Simulation summary

At the HSE06 on r²SCAN geometries level, an O atom (bonded to 1 In and 2 Ga; 2.98 Å from the defect) at an O vacancy (charge +2; the missing O was bonded to 1 In, 1 Ga and 2 Zn; nearest metals Zn at 2.2 Å, Zn at 2.4 Å, In at 2.4 Å, Ga at 3.0 Å and In at 3.6 Å) in InGaZnO₄ with an amorphous structure (remark: such values missed their lab check; a learned potential made the glass; includes a lasting rearrangement of the glass) shows a ¹⁷O quadrupole coupling C_Q (eQV_zz/h) of 4.98 MHz.